Computed values

r2SCAN meta-GGA run on amorphous InGaZnO₄ generated with a cooling rate of 3 K/ps, Zn atom (bonded to 3 O; to 4 O without the defect; 1.93 Å from the defect) at an O vacancy (charge 0; the missing O was bonded to 1 Ga and 2 Zn; nearest metals Zn at 1.5 Å, Ga at 1.7 Å, Zn at 1.9 Å, Zn at 3.2 Å and Zn at 3.5 Å) (remark: such values missed their lab check; a learned potential made the glass) finished: ⁶⁷Zn quadrupolar coupling constant C_Q = -38.6 MHz, ηQ = 0.66